Calculated properties

| Crystal | Symmetry | Method | Result |
|---|---|---|---|
| CuK$_{2}$Se$_{4}$Ta | No. 70 | r2SCAN+rVV10 | largest Brillouin figure n⁷p²/ρv 1345.8 10⁻⁹ m² s/kg; change of the mean refractive index with pressure 56.86 10⁻³ per GPa; largest stress-optic coefficient 21.5 per TPa; largest acousto-optic figure of merit for longitudinal sound 132.37 10⁻¹⁵ s³/kg |
| LaTe$_{2}$Tl | No. 166 | r2SCAN+rVV10 | largest Brillouin figure n⁷p²/ρv 4433.8 10⁻⁹ m² s/kg; change of the mean refractive index with pressure 49.89 10⁻³ per GPa; largest stress-optic coefficient 68.3 per TPa; largest acousto-optic figure of merit for longitudinal sound 188.14 10⁻¹⁵ s³/kg |
| Cu$_{2}$RbSe$_{4}$Ta | No. 40 | r2SCAN+rVV10 | largest Brillouin figure n⁷p²/ρv 1352.7 10⁻⁹ m² s/kg; change of the mean refractive index with pressure 55.94 10⁻³ per GPa; largest acousto-optic figure of merit for longitudinal sound 203.85 10⁻¹⁵ s³/kg |